First-principles data

[RPBE] Rh2SiGe (space group Pmc21), 1 + 1 superlattice (remark: doubtful: it includes the strain energy of another functional's geometry): formation energy per atom = -0.60 eV per atom